First-principles data

Formula  Space group  Functional  Bulk modulus calculated with the HSE06 hybrid functional [GPa]  Shear modulus (HSE06) [GPa]  Elastic modulus E at the HSE06 level [GPa]  measured
trigonal Hf3CoIrCuInSb2  P3m1  HSE06  142  80  202  -
AlHfF7  P21/c  HSE06  107  74  180  -
Th3P4-type hafnium(IV) nitride  -  HSE06  225  129  325  bulk modulus = 227 GPa (cubic (c-Hf3N4))
rhombohedral Li3Ta8Ir8Al3Sn5  R3m  HSE06  200  98  254  -